HISS run on UPt2Al3 (P6/mmm) (remark: not the ground state; doubtful; without LO-TO splitting) finished: maximum zone-center phonon frequency (no LO-TO splitting) = 446 1/cm
optPBE-vdW run on SbTeSe4 (C2/m) finished: N(E) within ~0.4 eV of EF = 0.330 states/eV per atom
SOGGA run on Cr7Sn (I4/mmm) (remark: doubtful) finished: N(E) within ~0.2 eV of EF = 0.496 states/eV per atom, near-EF spin polarization = -37.95 %, maximum atom-resolved spin moment = 1.466 μ_B
DFT-PBEsol run on Mn2Fe3Pt3 (R3m), under 3 GPa finished: theoretical band gap = 0.00 eV
DFT (LDA) run on AgH4WNS4 (I-4) finished: heat of formation = -0.52 eV per atom
r2SCAN+rVV10 run on Tl2MnSiTe4 (I-42m) finished: total magnetic moment per atom = 0.00 μB/atom
DFT-PBEsol run on SrFeRuO6 (P-31m) finished: atomic volume = 12.9 Å³ per atom
HISS run on WCoNi2Ge2 (P4mm) finished: atomic volume = 13.1 Å³ per atom